RPBE at r2SCAN's lattice predicts that the Al<sub>Sc</sub>-N<sub>O</sub> complex in cubic O<sub>3</sub>Sc<sub>2</sub> (space group No. 206) (defect charge 0, C1 point symmetry) has a N–Al bond length at the defect of 1.974 Å and a mean Al–O distance (defect Al to 4 O neighbours) of 1.982 Å.